Computed values

With r2SCAN+U, we obtain for trigonal NaCuNiF₆ in P3̄1c, #163 (remark: the magnetic order is undecided) a site magnetic moment (max.) of 1.77 μB, a magnetization of 0.00 T and an energy by which FM order is favored over the best competing order of 0.0 meV per magnetic atom.